Calculated properties

crystal	space group	case	lab value	method	IP [eV]
MgSnO2 (0 1 0)	#11	3.5 Å film	-	PBE	4.7
3C-aluminium nitride (1 1 0)	-	4.7 Å film	AlN (P63mc): ionisation energy 9.5 eV (air-exposed epitaxial film, unchanged after sputter and anneal, synchrotron ARUPS)	HSE03	5.8
A-type yttrium sesquioxide (11-20)	-	11.0 Å film	-	revPBE	4.2
Y2OTe2 (11-20)	#187	4.0 Å film	-	PBE	4.2